Simulation summary

Crystal, Space group, Case, Functional, Lowest zone-center optical phonon frequency (negative if imaginary) [cm^-1]
CuTe2Br, -, sheet, GGA-PBEsol, 37.59
Au2GeP2, Cmcm, on the lattice of Au2PbP2, MACE-MPA-0 (machine-learned potential), -59.43